Computed values

When PdAg2ZnAl4 in Amm2, No. 38 is calculated with WC, the atomic volume is 16 Å³/atom. When Li4BN2Cl in P4/mmm is calculated with PET-OMAD-S (machine-learned potential), the ΔEf is -0.9 eV atom⁻¹. When Al4P2BiSb in Pmm2, No. 25 (ε_[010] = -2.4%, uniaxial) is calculated with PBE+D3(BJ) (remark: doubtful: the gap is so narrow that the bands may be crossed or inverted), the calculated lowest direct bandgap is 0.227 eV. When CsRbZrCl6 in F-43m, No. 216 is calculated with PBE, the isotropic shear modulus μ (Hill approximation) is 4.45 GPa, the Hill-averaged Young's modulus is 11.47 GPa, the C11 is 13.90 GPa, the C12 is 6.54 GPa and the C44 is 5.06 GPa. We ran PBE on CsAgF3 perovskite ([110] axis strained by +2.25%, remaining dimensions unchanged) and found that its mean nearest-neighbor separation is 2.321 Å, its shortest Ag–neighbor distance in the first coordination shell is 2.078 Å and its longest Ag–neighbour distance in the first coordination sphere is 2.223 Å. We ran PBE on YH2F in P4/mmm, No. 123 and found that its atomic volume is 20 Å³/atom. When Cu6AlBi in Pmm2 is calculated with r2SCAN, the D(E) averaged from about 0.2 eV below to about 0.2 eV above EF is 0.272 states/eV per atom. We ran PBE0@PBE on NaO in P-62m, No. 189 ((11-20) in-plane biaxial strain of -2.4%, no out-of-plane cell relaxation) and found that its calculated energy gap is 4.7 eV. When MoGeSi in Cm, No. 8 is calculated with r2SCAN (remark: doubtful: it includes the strain energy of another functional's geometry), the ΔEf is -0.2 eV atom⁻¹. When an atomically thin sheet of InCr2FeO4I4 is calculated with r2SCAN+rVV10 (remark: not the ground state), the electron affinity (EA) is 5.0 eV. We ran PET-OMat-S (machine-learned potential) on Na3CuO2 in Ibam, No. 72 and found that its atomic volume is 14 Å³/atom. When NiAl2 in P-3m1, No. 164 (ε_biax = +1.5% in the (0001) plane) is calculated with SevenNet-0 (machine-learned potential), the minimum optical phonon frequency ω_min at the Γ point (imaginary modes negative) is 174.5 cm⁻¹. When MgCd2ZnO4 in Pm, No. 6 is calculated with revTPSS, the hole effective mass mh* harmonically averaged over directions is 0.361 m_e. We ran PBEsol on Ge3Si3N8 in Pm, No. 6 (ε_biax = -1% in the (010) plane) and found that its cell length a is 7.740 Å, its b is 3.008 Å, its length of lattice vector c is 7.750 Å, its mass density is 4.384 g cm⁻³, its mean nearest-neighbor separation is 1.754 Å and its shortest N–neighbor distance in the first coordination shell is 1.719 Å. We ran PBEsol on KO3Cl phase II in R3m and found that its bulk modulus B0 is 16 GPa. When YBiIn2O6 in P-3m1, No. 164 (ε_biax = +1.5% in the (0001) plane) is calculated with SevenNet-l3i5 (machine-learned potential), the atomic volume is 15 Å³/atom. When MgZrO3 in P4mm, No. 99 is calculated with SCAN (remark: doubtful), the hole effective mass mh* harmonically averaged over directions is 1.557 m_e. When HfCrN2 in P-3m1, No. 164 is calculated with r2SCAN, the atomic volume is 11 Å³/atom. When Zn2SSe in R3m, No. 160 (3 GPa) is calculated with PBE, the calculated energy gap is 1.5 eV. We ran HSE06 on an atomically thin sheet of AgSbBr4 and found that its ionization potential (IP) is 6.8 eV. We ran r2SCAN on KBaI3 in P4/mbm, No. 127 and found that its atomic volume is 55 Å³/atom. When NaBaHfBiO6 in F-43m, No. 216 (ε_[110] = -0.75%, uniaxial) is calculated with CHGNet 0.3.0 (machine-learned potential), the atomic volume is 15 Å³/atom. We ran LDA on Li4YSbO6 in C2, No. 5 and found that its calculated energy gap is 3.6 eV. When a sheet of MoO2Br2 (+1% biaxial strain in its plane) is calculated with PBE, the E_strain is 0.788 meV atom⁻¹ and the average in-plane stress (tensile positive) is 0.504 N/m.